DFT results

Q: What does rVV10 give for a two-dimensional (2D) nanosheet of TaPtS2Se2 (Cm) (1 ML)?
A: The formation energy is -0.51 eV/atom.

Q: What does PBEsol give for MgIn2Ru3Co6C3 (C2/m)?
A: The formation energy is -0.03 eV/atom.

Task: estimate the r2SCAN+rVV10 result for ZrNiCuAl (F-43m).
Answer: formation energy -0.52 eV/atom

Q: What does r2SCAN give for Pd3NiSi2Ge2 (Pm)?
A: The formation energy is -0.41 eV/atom.

Task: estimate the r2SCAN result for In5GaSb6 (C2).
Answer: formation energy -0.24 eV/atom

Q: What does SevenNet-0 (machine-learned potential) give for Hf7TiCo4Au4 (Cm)?
A: The formation energy is -0.44 eV/atom.

Task: estimate the PBEsol result for SrIr4In6 (I-42m).
Answer: formation energy -0.20 eV/atom

Q: What does HSE06+D3(BJ) give for a two-dimensional (2D) nanosheet of Sn4GeS4Se6 (Cm) (1 ML) (remark: doubtful: it includes the strain energy of another functional's geometry)?
A: The formation energy is -0.33 eV/atom.

Q: What does r2SCAN+rVV10 give for SnW3Se8 (P-3m1)?
A: The formation energy is -0.24 eV/atom.

Task: estimate the PET-OMat-S (machine-learned potential) result for FePd2Au (P4/mmm).
Answer: formation energy -0.11 eV/atom

Task: estimate the r2SCAN result for Rh2Ge (Pnma).
Answer: formation energy -0.47 eV/atom

Q: What does GAM give for Rh3Ga2Al2 (R-3m) (remark: doubtful: it includes the strain energy of another functional's geometry)?
A: The formation energy is -0.72 eV/atom.

Task: estimate the r2SCAN result for Y8Au4MgInGa2 (P2/m) (remark: doubtful: it includes the strain energy of another functional's geometry).
Answer: formation energy -0.72 eV/atom

Q: What does rVV10 give for a two-dimensional (2D) nanosheet of MnTa2S6 (C2/m) (1 ML)?
A: The formation energy is -0.92 eV/atom.

Task: estimate the PBEsol result for Ga5PAs2Sb2 (I-4m2).
Answer: formation energy -0.21 eV/atom

Task: estimate the r2SCAN+D3(BJ) result for Au2Ag (Cmcm).
Answer: formation energy -0.06 eV/atom

Task: estimate the r2SCAN result for CsSnSbBr6 (P312).
Answer: formation energy -1.15 eV/atom

Task: estimate the HSE06 result for PdCu4 (C2/m) (remark: doubtful: it includes the strain energy of another functional's geometry).
Answer: formation energy -0.11 eV/atom

Q: What does PBEsol give for HfSnO4 (I41/amd)?
A: The formation energy is -2.45 eV/atom.

Task: estimate the BEEF-vdW result for LaPt4CuGa2 (R-3m) (remark: doubtful: it includes the strain energy of another functional's geometry).
Answer: formation energy -0.68 eV/atom

Q: What does HSE06 give for Fe5Sn (C2/m) (remark: doubtful: it includes the strain energy of another functional's geometry)?
A: The formation energy is -0.01 eV/atom.

Q: What does PBEsol give for Cs2ZnSnTeSe3 (Cm)?
A: The formation energy is -0.77 eV/atom.

Task: estimate the N12 result for K2H4CdCr2O10 (P-1) (remark: doubtful: it includes the strain energy of another functional's geometry).
Answer: formation energy -1.53 eV/atom

Task: estimate the WC result for TiPdAu2 (Pmmn) (remark: doubtful: it includes the strain energy of another functional's geometry).
Answer: formation energy -0.47 eV/atom

Q: What does r2SCAN+rVV10 give for La3NiSn (P63/mmc)?
A: The formation energy is -0.50 eV/atom.

Q: What does optB88-vdW give for CuAl2Ru2 (P4/m) (remark: doubtful: it includes the strain energy of another functional's geometry)?
A: The formation energy is -0.39 eV/atom.

Q: What does HSE06 give for Cu3BiS4 (Pmn21) (remark: doubtful: it includes the strain energy of another functional's geometry)?
A: The formation energy is -0.20 eV/atom.

Task: estimate the MACE-MPA-0 (machine-learned potential) result for high quartz (SiO2).
Answer: formation energy -2.97 eV/atom
Experimentally, SiO2 (alpha quartz, P3121) has a formation enthalpy of -910.94 kJ/mol.

Task: estimate the LDA result for HfTiNi2Si2 (R3m) (remark: doubtful: it includes the strain energy of another functional's geometry).
Answer: formation energy -0.84 eV/atom

Q: What does r2SCAN+D3(BJ) give for AlInGa6Te4Se4 (P1)?
A: The formation energy is -0.51 eV/atom.

Task: estimate the LDA result for Fe3CoNi12 (P4/mmm) (remark: doubtful: it includes the strain energy of another functional's geometry).
Answer: formation energy -0.01 eV/atom

Q: What does SevenNet-l3i5 (machine-learned potential) give for Ba6Sr2Pd (Fm-3m)?
A: The formation energy is -0.18 eV/atom.